First-principles data

According to MACE-MPA-0 (machine-learned potential), MgCd2ZnO4 [Amm2] (-1.2% biaxial strain in the (001) plane) has an energy relative to the unstrained cell of 0.997 meV/atom and a mean in-plane stress, positive in tension of -0.924 GPa.
According to PET-MAD-S 1.6 (machine-learned potential), GeScBiTe₄ [I-4m2, No. 119] (uniaxially strained by +3% along [001]) has an energy relative to the unstrained cell of 6.868 meV/atom and a uniaxial stress, positive in tension of 2.170 GPa.
According to MACE-MPA-0 (machine-learned potential), ε-Ag₂V₄O₁₁ (uniaxially strained by +3% along [001]) has an energy relative to the unstrained cell of 1.631 meV/atom and a uniaxial stress, positive in tension of 1.296 GPa.
According to PBE, MgZnO₂ [P3m1, No. 156] (uniaxially strained by -2% along [0001]) has an energy relative to the unstrained cell of 1.909 meV/atom and a uniaxial stress, positive in tension of -2.185 GPa.
At the PBEsol level, MgBeO2 [P3m1] (+1.5% uniaxial strain along [1-100], other dimensions held) shows an energy relative to the unstrained cell of 1.155 meV/atom and a uniaxial stress, positive in tension of 2.891 GPa.
At the CHGNet 0.3.0 (machine-learned potential) level, CaRuO₃ [Pnma, No. 62] (uniaxially strained by -1.6% along [100]) shows an energy relative to the unstrained cell of 0.947 meV/atom and a uniaxial stress, positive in tension of -1.633 GPa.
According to PBE, K3BiNb2O9 [P4mm] (+3.6% biaxial strain in the (001) plane, other dimensions held) (remark: doubtful) has an energy relative to the unstrained cell of 33.74 meV/atom.
At the r2SCAN level, In₅GaN₆ [P3m1, No. 156] (uniaxially strained by -3% along [11-20]) shows an energy relative to the unstrained cell of 7.543 meV/atom and a uniaxial stress, positive in tension of -5.315 GPa.
According to PET-OMat-S (machine-learned potential), Pb₂SbBr [P3m1, No. 156] (-0.75% biaxial strain parallel to (0001)) has an energy relative to the unstrained cell of 0.609 meV/atom and a mean in-plane stress, positive in tension of -0.320 GPa.
At the r2SCAN level, NbZrCN [P4/mmm, No. 123] (uniaxially strained by -1.5% along [100]) (remark: doubtful: it includes the strain energy of another functional's geometry) shows an energy relative to the unstrained cell of 7.775 meV/atom.
At the MACE-MPA-0 (machine-learned potential) level, Ti₂NbCN₂ [P-3m1, No. 164] (-4.5% (0001) biaxial strain, out-of-plane dimension fixed) shows an energy relative to the unstrained cell of 103.6 meV/atom and a mean in-plane stress, positive in tension of -41.52 GPa.
At the rigid-ion Morse (force field) level, Ba₂LiScO₄ [P4/mmm, No. 123] (+1% (001) biaxial strain, out-of-plane dimension fixed) shows an energy relative to the unstrained cell of 2.051 meV/atom and a mean in-plane stress, positive in tension of 1.761 GPa.